Simulation summary

Fe3Cu5 (P2/m) by r2SCAN → volume per atom 12 Å^3/atom
Li2BaAsP (I4mm) by SCAN0 → calculated E_gap 1.7 eV
VMn2GaO6 (R3) by r2SCAN → volume per atom 10 Å^3/atom
Ta6HfRu (Fmmm) by MACE-MPA-0 (machine-learned potential) → volume per atom 18 Å^3/atom
D024 ZrPd3 (P63/mmc) by PBEsol → minimum optical phonon frequency ω_min at the Γ point (imaginary modes negative) 76.71 1/cm
Ga2NP (R3m), under 8 GPa pressure by r²SCAN+D4 → DOS within ~0.2 eV of EF 0.056 states/eV per atom
CrFeIr2 (Pmmm), biaxial ε∥ = +3%, (001) plane by TM (remark: doubtful) → total magnetic moment per atom 0.4 Bohr magnetons per atom
AcAgTeO6 (P312) by PBEsol → formation energy -1.5 eV per atom
Sc6Bi2SbTe3 (C2/m) by r²SCAN+SOC → DOS within ~0.4 eV of EF 0.578 states/eV per atom
TaP (I4_1md), uniaxial [110] strain of +1.6% by r2SCAN → volume per atom 16 Å^3/atom
Pd5Ag4 (I4/mmm) by EAM (force field) → G_VRH 39.21 GPa, polycrystalline Young's modulus (Hill) 108.0 GPa, C11 208.8 GPa, C12 94.56 GPa, C13 132.8 GPa, C33 178.9 GPa
Pb6CdS7 (I4/mmm), biaxial ε∥ = -0.5%, (001) plane by r2SCAN → out-of-plane strain normal to (001) 0.138 %